Calculated properties

HSE06 run on tetragonal InRh₂VNb (I4mm) finished: formation energy referenced to the I4/mmm phases of V₂Rh₂In and Nb₂Rh₂In = 10.12 meV per atom